First-principles data

DFT-PBEsol predicts that a CHf2N2Zr(010) slab (Imm2) (slab thickness = 4.5 Å) has an average nearest-neighbor distance of 2.191 Å, a height difference between the highest and lowest nuclei in the film of 2.364 Å and a minimum interatomic distance of 2.159 Å.
SevenNet-0 (machine-learned potential) gives the (001) surface of Ni3Sn2Sb2 (C2/m) (15.6 Å film) a surface energy of 0.5 J m⁻².
DFT (LDA) predicts that the (100) surface of SrAg2AlSb (I4mm) (4.4 Å film) has an average nearest-neighbor distance of 2.707 Å, a height difference between the highest and lowest nuclei in the film of 3.301 Å and a minimum interatomic distance of 2.556 Å.
DFT-PBE gives a Si2TiV(100) slab (Immm) (slab thickness = 5.1 Å) (remark: doubtful: it includes the strain energy of another functional's geometry) a surface energy of 1.8 J m⁻².
PBE+D3(BJ) gives the (110) surface of thortveitite-type Mg2As2O7 (C2/m) (15.3 Å film) (remark: doubtful: it includes the strain energy of another functional's geometry) a surface energy of 0.7 J m⁻².
DFT (r2SCAN) predicts that a neutral Hf antisite on the Sn site in HfO4Sn (I41md) (supercell of 24 atoms) has an average outward displacement of the defect's nearest neighbors of 0.002 Å and a maximum atomic displacement in the host lattice of 0.013 Å.
optB88-vdW predicts that the (110) surface of Ni2AgSn (Fm-3m) (8.6 Å film) has a density of states within about 0.2 eV of the Fermi energy of 0.627 states/eV per atom.
DFT-PBE predicts that a F6Rb2Sn(10-10) slab (P-3m1) (slab thickness = 10.7 Å) has an average nearest-neighbor distance of 2.211 Å, a height difference between the highest and lowest nuclei in the film of 8.738 Å and a minimum interatomic distance of 1.992 Å.